We ran r2SCAN+rVV10 on C5H9CdClN2S3 [P-1] and found that its second-order elastic constant C$_{24}$ is -0.4 GPa, its second-order elastic constant C$_{25}$ is -0.9 GPa, its second-order elastic constant C$_{26}$ is 8.0 GPa, its second-order elastic constant C$_{34}$ is -0.8 GPa, its second-order elastic constant C$_{35}$ is 0.8 GPa and its second-order elastic constant C$_{36}$ is 1.1 GPa.

We ran r2SCAN meta-GGA on Y$_{4}$NiRu$_{3}$ [No. 139] and found that its μ_Y is -0.03 μ_B and its μ_Ni is 0.46 μ_B.